formula, space group, functional, remark, ΔE_f [eV per atom], experiment
antifluorite magnesium plumbide, -, vdW-DF-cx, -, -0.05, "formation enthalpy = -52.7 kJ/mol (fluorite, 298 K)"
RuCu2Al3, P-3m1, rev-vdW-DF2, doubtful: it includes the strain energy of another functional's geometry, -0.38, -
In₂Cu₂PtCoZr₂, "P4̄m2, tetragonal", MACE-MPA-0 (machine-learned potential), -, -0.39, -
Sn₂Cu₃Sb, "P4/mmm, tetragonal", rSCAN, doubtful: it includes the strain energy of another functional's geometry, 0.34, -
Cu₃K₂RbP₂, "R3̄m, rhombohedral", DFT (LDA), doubtful: it includes the strain energy of another functional's geometry, -0.31, -
BiNaK₂, "P6₃/mmc, hexagonal", DFT-r2SCAN, -, -0.53, -
BaPdCuGa, R3m, DFT-PBEsol, -, -0.44, -
AlNaSiO₄, "I4̄, tetragonal", RPA@r²SCAN, -, -3.05, "AlNaSiO4 (nepheline, P63): formation enthalpy = -2092.8 kJ/mol (298 K)"
Al₂Mg₂O₅, "P6₃/mmc, hexagonal", DFT-HSE06, doubtful: it includes the strain energy of another functional's geometry, -2.91, -
Ni8AuInSn2, P3m1, MACE-MPA-0 (machine-learned potential), -, -0.04, -
Pt₄CoFe₅, "Cmmm, orthorhombic", DFT-r2SCAN, doubtful: it includes the strain energy of another functional's geometry, -0.25, -
HgAu₂SiSe₃Te, "Cm, monoclinic", DFT-r2SCAN, doubtful: it includes the strain energy of another functional's geometry, -0.15, -